Calculations on Rb2CaCl2Br2 (I4/mmm, tetragonal) with SevenNet-l3i5 (machine-learned potential) yield a lowest optical phonon at the zone centre (negative if imaginary) of 31.42 cm⁻¹.
With DFT (r2SCAN), we obtain for Zr3NO (R-3, rhombohedral) a density of states within about 0.2 eV of the Fermi level of 0.460 states/eV per atom.
Calculations on TiSn2Te6 (R-3) (R3 order with 67% unlike pairs) with PET-OMat-S (machine-learned potential) (remark: doubtful: it includes the strain energy of another functional's geometry) yield an energy relative to the R-3 order with 67% unlike pairs of -2.872 meV/atom.
With DFT-LDA, we obtain for barium strontium tungsten selenide (Ba2SrWSe6) (C2/m, monoclinic) a calculated band gap of 0.00 eV.
Calculations on ordered In0.5Ga0.5P (P3m1, trigonal) with vdW-DF-cx yield a hole mass (harmonic mean over directions) of 0.188 m_e.
Calculations on barium palladium oxide (Ba2PdO3) (Immm, orthorhombic) with LAK (remark: doubtful: it includes the strain energy of another functional's geometry) yield an energy of formation of -2.27 eV/atom.
Calculations on intermetallic V5Pd (C2/m, monoclinic) (-2.25% equibiaxial strain in (001)) with MEAM (force field) (remark: doubtful: it relaxed to a cell whose proportions differ from the given one's by over 8%) yield a volume of 13.8 Å³/atom.
Calculations on ordered Cd0.25Hg0.5Zn0.25Te (I-4, tetragonal) (-1.6% equibiaxial strain in (001)) with hybrid DFT (HSE06) yield a strain normal to the (001) plane of 1.976 %.